Simulation summary

PBEsol run on Ba2Ca4Bi3F2 [I4/mmm] finished: density of states N(E) averaged over approximately E_F ± 0.4 eV = 0.545 states/eV per atom
SevenNet-l3i5 (machine-learned potential) run on Ir4Al [I4/m] finished: bulk modulus B_0 = 322 GPa
vdW-DF run on PdCuGaO4 [Imma], neutral Ga vacancy, 28-atom cell finished: calculated energy gap between occupied and unoccupied states = 0.000 eV
MACE-MPA-0 (machine-learned potential) run on Ir4Pt5 [I4/mmm, #139] finished: G_Hill = 104.3 GPa, polycrystalline Young's modulus (Hill) = 280.4 GPa, elastic stiffness coefficient c11 = 432.2 GPa, elastic stiffness coefficient c12 = 211.7 GPa, elastic stiffness coefficient c13 = 243.0 GPa, elastic stiffness coefficient c33 = 431.0 GPa
r2SCAN run on Sc4Rh2CoNi [C2/m] finished: lattice constant a = 7.798 angstrom, unit cell dimension b = 4.489 angstrom, lattice constant c = 7.788 angstrom, density = 6.513 g/cc, avg. NN distance r_NN = 2.736 angstrom, mean nearest-neighbour (NN) distance of nickel for a coordination number of 14 = 2.938 angstrom
B3LYP run on Yb3LuO4Cl4 [Pm, #6] (remark: doubtful: it includes the strain energy of another functional's geometry) finished: energy relative to the composition-weighted average of YbOCl and LuOCl in their R-3m forms = -0.003 meV/atom
EV93 run on W2V2S5Te3 [Pm, #6], neutral W-on-vanadium antisite (5-fold site), 24-site supercell finished: density of states N(E) averaged over approximately E_F ± 0.4 eV = 0.451 states/eV per atom
r2SCAN run on BaAgBi [P6_3/mmc, #194], Ca dopant on a Ba site, 1 in every 8 substituted finished: lattice constant a = 4.965 angstrom, lattice constant c = 9.202 angstrom, average of the 12 shortest interatomic distances from the doping site = 3.615 angstrom, atomic volume change ΔΩ/Ω_0 = -2.129 %
HSE06 run on Pb3O4 [P42/mbc], P substituting for O (site 2 of 2), 1 in 16 finished: calculated widest gap in the density of states around E_F = 1.163 eV, calculated energy gap between occupied and unoccupied states = 1.163 eV, total spin magnetic moment of the cell = 1 Bohr magnetons, max. atomic spin moment m_s = 0.348 Bohr magnetons; vs experiment: Pb3O4 (P42/mbc): band gap = 2.1 eV (n-type)
HSE06 run on Pd3Au4Bi [I4/mmm, #139], neutral vacancy on the Au sublattice, 32-site supercell, all Δμ = 0 relative to the elemental phases (remark: doubtful: it includes the strain energy of another functional's geometry) finished: formation energy E_f = 0.92 eV
HSE06 run on Pd4Cu3As [I4/mmm], neutral Pd-on-As antisite, 32-atom cell finished: density of states N(E) averaged over approximately E_F ± 0.4 eV = 0.253 states/eV per atom
LDA run on BaGa2Ge2 [P-3m1], (11-20) surface, 10.8 Å film finished: calculated band gap = 0.00 eV
r²SCAN+rVV10 run on HfSnPtS6 [P312, #149], 2D form, 1 layer thick finished: calculated minimum direct energy gap = 2.112 eV
HSE06 run on Ba2Zn, (110) surface slab, ≈12 Å thick, Ba → Sr substitution at the outermost Ba sites finished: vacuum work function = 2.71 eV
HISS run on ZrNiCuAl [P-3m1, #164], neutral vacancy on the Ni sublattice, 32-site supercell finished: density of states N(E) averaged over approximately E_F ± 0.4 eV = 0.384 states/eV per atom
BEEF-vdW run on L21 TaCo2Al, Ir dopant on a Co site, 1 in every 16 substituted (remark: doubtful: it includes the strain energy of another functional's geometry) finished: substitution energy E_sub = -0.38 eV
r2SCAN run on CuInTe2 [R3m, #160] finished: lattice constant a = 4.394 angstrom, lattice constant c = 21.73 angstrom
HSE06 run on AgCu4In [F-43m, #216], neutral In-on-Cu antisite, 24-site supercell finished: density of states N(E) averaged over approximately E_F ± 0.4 eV = 0.282 states/eV per atom
HSE06 run on Ir4Ni5 [I4/mmm, #139], neutral vacancy on the Ni sublattice (next to 6 Ir and 6 Ni), 27-site supercell finished: density of states N(E) averaged over approximately E_F ± 0.4 eV = 0.849 states/eV per atom
SCAN run on kesterite Cu2ZnSnS4, Lu dopant on a Sn site, 1 in every 4 substituted finished: calculated widest gap in the density of states around E_F = 0.599 eV, calculated energy gap between occupied and unoccupied states = 0.000 eV
HSE03 run on La3AgAl3Ge2(10-10) slab [P-62m, #189], 12.6 Å thick layer finished: vacuum work function = 2.41 eV
r2SCAN run on BaMgAg [Pnma, #62], In dopant on a Mg site, 1 in every 8 substituted finished: substitution energy E_sub = -0.74 eV
optPBE-vdW run on PtNiGa [C2/m], (110) surface, 10.2 Å film finished: vacuum work function = 5.05 eV
r2SCAN run on Y2IrPt3Al4 [P-4m2, #115], Ga dopant on an Al site (site 1 of 3), 1 in every 16 substituted finished: density of states N(E) averaged over approximately E_F ± 0.4 eV = 0.507 states/eV per atom